First-principles data

Mn on the W site in NbWIr$_{6}$ intermetallic [P$\bar{6}$m2] (1/6 substitution) was studied in PBEsol, where its energy of substitution equals 1.12 eV.

Pd on the Au site (site 1 of 5) in Au$_{5}$In$_{9}$Sn intermetallic [Cm] (1/15 substitution) was studied in r2SCAN, where its energy of substitution equals -0.53 eV.

Within MS-PBEl, Pt on the Ir site in IrPd$_{3}$Al$_{4}$ intermetallic [R3] (1/4 substitution) (remark: doubtful: it includes the strain energy of another functional's geometry) is found to have an energy of substitution of -0.76 eV.

Within PBEsol, Y on the Zr site in ZrTiO$_{4}$ (zirconium titanium oxide) [P2/c] (1/4 substitution) is found to have an energy of substitution of 2.04 eV.